DFT results

1. Sr2RaS3 [P-3m1, trigonal]: r²SCAN hole conductivity effective mass (directional harmonic mean) 0.680 m0
2. Zr4Pd2Bi3Sb3 [Fmm2]: r²SCAN (remark: doubtful) excess enthalpy over a mechanical mixture of P-4m2 Zr2PdSb3 and P-4m2 Zr2PdBi3 24.08 meV atom⁻¹